Simulation summary

N4 O1 Zr4 in I4/m by r²SCAN → V/N 12.8 Å^3/atom